compound, symmetry, case, functional, remark, result
Bi₃AlSe₆, "R3m, No. 160", -, r²SCAN+D3(BJ), without LO-TO splitting, highest phonon wavenumber at q = 0 (without LO–TO splitting) 304 cm-1
Mg₂ZnN₂, "I4/mmm, No. 139", pressurized to 8 GPa, LC-ωPBE, -, theoretical bandgap 6.0 eV
MnCoAl, "P4/nmm, No. 129", -, r2SCAN meta-GGA, -, total magnetic moment per atom 0.6 Bohr magnetons per atom
Mg₇In, "P6̄m2, No. 187", -, HSE06 hybrid DFT, -, D(E) averaged from about 0.2 eV below to about 0.2 eV above E_F 0.331 states/eV per atom
Zn3S2Te, P3m1, -, r2SCAN meta-GGA, -, harmonic mean of the directional hole effective masses 0.294 m_e
Ti₂CuAl₃, "R3̄m, No. 166", -, HSE06 hybrid DFT, -, bulk modulus B_0 124 GPa
ScAsO₄, "Cmmm, No. 65", -, GGA-PBEsol, doubtful: two programs disagree under PBEsol, direction-averaged lattice contribution to the thermal conductivity at room temperature 20.75 W/m-K; Tr(κ_L)/3 at room temperature with zero isotopic mass variance 20.76 W/m-K
Ag₄Zn₂Al, "Cmmm, No. 65", -, r2SCAN meta-GGA, -, ΔE_f 0.0 eV atom⁻¹
Rb2TeBr4, I4/mmm, -, GGA-PBEsol, without LO-TO splitting, highest phonon wavenumber at q = 0 (without LO–TO splitting) 162 cm-1
CrMn₂Ga, "Fm3̄m, No. 225", -, AM05, doubtful, total magnetic moment per atom 0.3 Bohr magnetons per atom
chalcopyrite ZnGeN₂, -, ε_biax = +1% in the (001) plane, GGA-PBEsol, -, softest optical mode frequency at q = 0 (negative if unstable) 165.8 cm-1
Na₂Ag₂SeTe, "P6̄m2, No. 187", -, HSE06 hybrid DFT, -, theoretical smallest valence-to-conduction band gap at the same k-point 0.512 eV; harmonic mean of the directional hole effective masses 0.173 m_e